Simulation summary

Ni3InGaS2 (R-3m, No. 166) was studied in r2SCAN, where its volume equals 15.3 Å³ per atom.